a-InGaZnO4 (cooling rate 270 K/ps), O atom (bonded to 1 In and 2 Ga; 3.40 Å from the defect) at an O vacancy holding one H (charge -1; as H on metal; the missing O was bonded to 1 In, 1 Ga and 2 Zn; nearest metals Ga at 1.9 Å, Zn at 2.1 Å, In at 2.3 Å, Ga at 2.4 Å and Zn at 2.5 Å) by r2SCAN (remark: such values missed their lab check; a learned potential made the glass; metals trap two of the electrons, and in HSE06 such forms are almost never as stable as charge +1) → quadrupole coupling C_Q of ¹⁷O 4.62 MHz, field-gradient asymmetry η 0.68